First-principles data

amorphous In-Ga-Zn-O (In:Ga:Zn = 10:1:1), O atom (neighbours Zn at 1.98 Å (which has 4 O), In at 2.17 Å (5 O), In at 2.19 Å (5 O), In at 2.47 Å (6 O); 2.48 Å from the defect) at interstitial H (charge 0; as H on metal; nearest metals Zn at 1.7 Å, In at 2.2 Å, In at 2.8 Å, In at 3.0 Å and Ga at 3.2 Å) by LAK on r2SCAN geometries (remark: a learned potential made the glass; the structure isn't a minimum in HSE06; this form is never the stable one in HSE06) → ¹⁷O isotropic hyperfine coupling constant -33.3 MHz, smallest-magnitude principal component of the oxygen-17 hyperfine interaction -14.8 MHz, oxygen-17 principal hyperfine parameter A of intermediate magnitude -15.0 MHz, principal value of A(¹⁷O) with the largest magnitude -70.1 MHz
gallium zinc oxide (amorphous, 5 Ga per 1 Zn), O atom (neighbours Zn at 1.94 Å (which has 4 O), Ga at 1.96 Å (5 O), Ga at 2.06 Å (4 O), Zn at 2.16 Å (4 O); 3.0 Å from the defect) at an O vacancy holding two H (charge +1; as one H on metal and a hydroxyl; the missing O was bonded to 3 Ga; nearest metals Ga at 1.8 Å, Ga at 1.9 Å, Ga at 2.3 Å, Zn at 2.8 Å and Ga at 3.0 Å) by LAK on r2SCAN geometries (remark: not checked against measurements; a learned potential made the glass; this form is never the stable one in HSE06) → ¹⁷O isotropic hyperfine coupling constant -86.0 MHz, smallest-magnitude principal component of the oxygen-17 hyperfine interaction -73.0 MHz, oxygen-17 principal hyperfine parameter A of intermediate magnitude -74.0 MHz, principal value of A(¹⁷O) with the largest magnitude -112 MHz
indium gallium oxide (amorphous, 1 In per 2 Ga), O atom (neighbours Ga at 1.82 Å (which has 3 O), Ga at 1.92 Å (4 O), In at 2.11 Å (6 O); 3.21 Å from the defect) at an O vacancy (charge +1; the missing O was bonded to 3 Ga; nearest metals Ga at 2.0 Å, Ga at 2.1 Å, Ga at 2.4 Å, Ga at 2.8 Å and Ga at 3.3 Å) by HSE06 on r2SCAN geometries (remark: not checked against measurements; a learned potential made the glass; this form is never the stable one in HSE06) → ¹⁷O isotropic hyperfine coupling constant -29.1 MHz, smallest-magnitude principal component of the oxygen-17 hyperfine interaction -20.7 MHz, oxygen-17 principal hyperfine parameter A of intermediate magnitude -20.9 MHz, principal value of A(¹⁷O) with the largest magnitude -45.8 MHz
indium zinc oxide (amorphous, 1 In per 5 Zn), O atom (neighbours Zn at 1.92 Å (which has 3 O), Zn at 1.95 Å (4 O), Zn at 1.97 Å (4 O), Zn at 2.11 Å (4 O); 3.3 Å from the defect) at an O vacancy holding one H (charge 0; as H on metal; the missing O was bonded to 2 In and 1 Zn; nearest metals In at 2.3 Å, Zn at 2.5 Å, Zn at 2.6 Å, In at 2.7 Å and In at 2.8 Å) by r²SCAN (remark: not checked against measurements; a learned potential made the glass; the structure isn't a minimum in HSE06; this form is never the stable one in HSE06) → ¹⁷O isotropic hyperfine coupling constant -27.6 MHz, smallest-magnitude principal component of the oxygen-17 hyperfine interaction -18.0 MHz, oxygen-17 principal hyperfine parameter A of intermediate magnitude -18.1 MHz, principal value of A(¹⁷O) with the largest magnitude -46.8 MHz
amorphous In-Ga-Zn-O (In:Ga:Zn = 1:3:6), O atom (neighbours Ga at 1.88 Å (which has 4 O), Ga at 1.89 Å (4 O), Ga at 2.30 Å (4 O); 5.26 Å from the defect) at an O vacancy holding one H (charge 0; as H on metal; the missing O was bonded to 1 Ga and 3 Zn; nearest metals Zn at 1.5 Å, Ga at 2.1 Å, Zn at 2.6 Å, Zn at 3.1 Å and Ga at 3.2 Å) by LAK on r2SCAN geometries (remark: not checked against measurements; a learned potential made the glass; this form is never the stable one in HSE06) → ¹⁷O isotropic hyperfine coupling constant -79.0 MHz, smallest-magnitude principal component of the oxygen-17 hyperfine interaction -64.0 MHz, oxygen-17 principal hyperfine parameter A of intermediate magnitude -64.0 MHz, principal value of A(¹⁷O) with the largest magnitude -110 MHz
amorphous In-Ga-Zn-O (In:Ga:Zn = 3:2:1), O atom (neighbours In at 2.07 Å (which has 4 O), In at 2.11 Å (5 O), In at 2.26 Å (6 O); 2.43 Å from the defect) at interstitial H (charge 0; as H on metal; nearest metals Ga at 1.9 Å, In at 2.4 Å, In at 2.5 Å, In at 2.6 Å and Ga at 2.9 Å) by r²SCAN (remark: a learned potential made the glass; this form is never the stable one in HSE06) → ¹⁷O isotropic hyperfine coupling constant -19.5 MHz, smallest-magnitude principal component of the oxygen-17 hyperfine interaction -7.5 MHz, oxygen-17 principal hyperfine parameter A of intermediate magnitude -8.1 MHz, principal value of A(¹⁷O) with the largest magnitude -42.8 MHz
amorphous In-Zn oxide (In:Zn = 1:2), O atom (neighbours In at 2.16 Å (which has 4 O), In at 2.25 Å (6 O), In at 2.37 Å (6 O), In at 2.44 Å (6 O); 2.66 Å from the defect) at an O vacancy (charge +1; the missing O was bonded to 2 In and 2 Zn; nearest metals In at 1.8 Å, Zn at 2.0 Å, In at 2.6 Å, Zn at 3.0 Å and Zn at 3.0 Å) by r²SCAN (remark: not checked against measurements; a learned potential made the glass; this form is never the stable one in HSE06) → ¹⁷O isotropic hyperfine coupling constant -36.2 MHz, smallest-magnitude principal component of the oxygen-17 hyperfine interaction -19.0 MHz, oxygen-17 principal hyperfine parameter A of intermediate magnitude -19.5 MHz, principal value of A(¹⁷O) with the largest magnitude -70.0 MHz
amorphous In-Ga-Zn-O (In:Ga:Zn = 1:3:2), O atom (neighbours Ga at 1.81 Å (which has 4 O), Ga at 1.81 Å (3 O), Zn at 1.97 Å (4 O); 3.06 Å from the defect) at an O vacancy holding one H (charge 0; as H on metal; the missing O was bonded to 2 Ga and 1 Zn; nearest metals Ga at 1.8 Å, Ga at 1.9 Å, Zn at 2.6 Å, Ga at 3.5 Å and Zn at 3.6 Å) by HSE06 on r2SCAN geometries (remark: not checked against measurements; a learned potential made the glass; this form is never the stable one in HSE06) → ¹⁷O isotropic hyperfine coupling constant -73.0 MHz, smallest-magnitude principal component of the oxygen-17 hyperfine interaction -60.0 MHz, oxygen-17 principal hyperfine parameter A of intermediate magnitude -61.0 MHz, principal value of A(¹⁷O) with the largest magnitude -98.0 MHz
amorphous In-Ga-Zn-O (In:Ga:Zn = 2:1:3), O atom (neighbours Zn at 1.93 Å (which has 4 O), Ga at 1.96 Å (6 O), In at 2.16 Å (4 O), Ga at 2.24 Å (5 O); 4.01 Å from the defect) at an O vacancy holding one H (charge 0; as H on metal; the missing O was bonded to 2 In, 1 Ga and 1 Zn; nearest metals Zn at 2.1 Å, In at 2.2 Å, In at 2.2 Å, Ga at 2.2 Å and Zn at 3.4 Å) by LAK on r2SCAN geometries (remark: not checked against measurements; a learned potential made the glass; this form is never the stable one in HSE06) → ¹⁷O isotropic hyperfine coupling constant -30.2 MHz, smallest-magnitude principal component of the oxygen-17 hyperfine interaction -15.1 MHz, oxygen-17 principal hyperfine parameter A of intermediate magnitude -15.3 MHz, principal value of A(¹⁷O) with the largest magnitude -60.2 MHz
a-InGaZnO₄ (cooling rate 270 K/ps), O atom (neighbours Ga at 1.85 Å (which has 4 O), In at 2.11 Å (5 O), In at 2.21 Å (6 O); 2.43 Å from the defect) at interstitial H (charge 0; as H on metal; nearest metals Zn at 1.7 Å, In at 2.1 Å, Ga at 2.7 Å, Zn at 2.8 Å and Ga at 3.0 Å) by r²SCAN (remark: a learned potential made the glass; the structure isn't a minimum in HSE06; this form is never the stable one in HSE06) → ¹⁷O isotropic hyperfine coupling constant -24.9 MHz, smallest-magnitude principal component of the oxygen-17 hyperfine interaction 1.8 MHz, oxygen-17 principal hyperfine parameter A of intermediate magnitude 2.1 MHz, principal value of A(¹⁷O) with the largest magnitude -78.6 MHz
amorphous In-Ga-Zn-O (In:Ga:Zn = 2:1:1), O atom (neighbours Ga at 1.93 Å (which has 4 O), In at 2.16 Å (5 O), In at 2.25 Å (6 O), In at 2.38 Å (4 O); 2.67 Å from the defect) at an O vacancy (charge +1; the missing O was bonded to 3 In and 1 Zn; nearest metals In at 1.4 Å, In at 2.5 Å, In at 2.6 Å, Zn at 2.6 Å and Zn at 3.6 Å) by r²SCAN (remark: not checked against measurements; a learned potential made the glass; it may ionize in a larger cell; this form is never the stable one in HSE06) → ¹⁷O isotropic hyperfine coupling constant -106 MHz, smallest-magnitude principal component of the oxygen-17 hyperfine interaction -97.0 MHz, oxygen-17 principal hyperfine parameter A of intermediate magnitude -98.0 MHz, principal value of A(¹⁷O) with the largest magnitude -122 MHz
amorphous In-Ga-Zn-O (In:Ga:Zn = 4:1:1), O atom (neighbours Zn at 1.96 Å (which has 4 O), Zn at 2.10 Å (5 O), In at 2.12 Å (4 O), In at 2.22 Å (6 O); 3.19 Å from the defect) at an O vacancy (charge +1; the missing O was bonded to 3 In and 1 Zn; nearest metals In at 2.0 Å, In at 2.3 Å, Zn at 2.4 Å, In at 2.4 Å and Zn at 3.2 Å) by HSE06 on r2SCAN geometries (remark: not checked against measurements; a learned potential made the glass; it may ionize in a larger cell; this form is never the stable one in HSE06) → ¹⁷O isotropic hyperfine coupling constant -42.8 MHz, smallest-magnitude principal component of the oxygen-17 hyperfine interaction -34.5 MHz, oxygen-17 principal hyperfine parameter A of intermediate magnitude -34.7 MHz, principal value of A(¹⁷O) with the largest magnitude -59.3 MHz